{"compound": "Ru(CH₃)Cl(CO)₃* + H* -> RuCl(CO)₃* + CH₄* on Ru (0001)", "method": "rev-vdW-DF2", "remark": "a much lower path may exist", "Ru–C distance in the transition state, breaking bond [Å]": 2.31, "C-H bond length in the transition state (forming bond) [Å]": 1.56, "imaginary frequency of the transition state (magnitude, rigid slab) [cm-1]": 848, "q_ads(TS), net Bader charge [e]": -0.92, "zero-point energy correction to the forward activation energy [eV]": 0.01}